First-principles data

Calculations on AgAuBa2O4 in C2/m with DFT-r2SCAN yield a V/N of 18 A^3/atom.